Crystal	Symmetry	System	Functional	Remark	Result	expt.
MgY2	P4/mmm	-	DFT-LDA	-	N(E) within ~0.4 eV of EF 1.313 states/eV per atom	-
Ru3NiAl4	Pmmm	-	r2SCAN+rVV10	doubtful: it includes the strain energy of another functional's geometry	ΔEf -0.8 eV/atom	-
ordered Mg1.5Zn0.5Ag	P4/mmm	-	PET-MAD-S 1.6 (machine-learned potential)	without LO-TO splitting	ω_max(Γ) 248 1/cm	-
NaInSnF6	P312	-0.5% biaxial strain in the (0001) plane	DFT-LDA	-	theoretical band gap 3.2 eV	-
AgAlS2 (silver aluminum sulfide)	R-3m	+2% biaxial strain in the (0001) plane	r2SCAN meta-GGA	-	a 3.596 Å; lattice constant c 21.71 Å; crystal density 4.077 g/cm^3; average distance from each atom to its closest neighbor 2.374 Å; shortest Al–neighbor distance in the first coordination shell 2.430 Å; maximum first-shell bond length around aluminum 2.430 Å	unstrained AgAlS2 (chalcopyrite, I-42d): density = 3.94 g/cm³
Ta4Cr3RuN4	I4mm	-	PET-OMat-S (machine-learned potential)	-	volume per atom 11 A^3/atom	-
Cd3Hg3Se5Te	P3m1	-	GGA-PBEsol	-	lowest optical phonon frequency at Γ (imaginary shown as negative) 15.63 1/cm	-
CsHO	Cmc2_1	-	evGW0@r2SCAN	-	theoretical band gap 6.5 eV	-